Computed values

Within GGA-PBEsol, interstitial B at the Σ11 (113)[1-10] symmetric tilt grain boundary in fluorite CoSi2 (1.07 solute atoms per nm²) (remark: not checked against measurements; the solute's site lies off the boundary plane) is found to have a segregation energy from the same sort of site in bulk CoSi2 (negative if bound) (most stable site) of 0.00 eV.